Computed values

## BaSrZrGeO6 [F-43m]
MACE-MPA-0 (machine-learned potential) results
lowest optical phonon at the zone centre (negative if imaginary): 43.01 cm⁻¹

## GeBi2Sb2Te7 [P3m1], -2.4% (0001) biaxial strain, out-of-plane dimension fixed
PBE0@PBE results
remark: doubtful: the step to a band edge, which was taken from another method's bands, may not hold here
theoretical smallest direct gap: 0.863 eV

## Zn2Al2O5 [P6_3/mmc]
SevenNet-0 (machine-learned potential) results
volume: 10.6 Å³ per atom

## Cs2HgSe [Fm-3m]
PET-OMAD-S+D3(BJ) (machine-learned potential) results
formation energy: -0.80 eV per atom

## Rb2SrPbBr6 [P2_1/c]
r2SCANh results
theoretical smallest direct gap: 3.574 eV

## AlB2-type tungsten diboride
BLYP results
elastic constant C13: 205.2 GPa
elastic constant C33: 352.7 GPa
elastic constant C44: 89.26 GPa
Poisson's ratio (Hill average): 0.302
longitudinal speed of sound in a polycrystal: 6.114 km/s
transverse speed of sound in a polycrystal: 3.253 km/s

## H3TeCCl3 [P2_1/c], uniaxial strain ε = -2% along [010]
r2SCAN+D3(BJ) results
longest distance from Cl to its first shell of neighbours: 2.985 Å
mean transverse strain: 0.634 %

## Ta3CN2 [R32]
DFT-PBE results
remark: doubtful: it includes the strain energy of another functional's geometry
formation energy: -0.85 eV per atom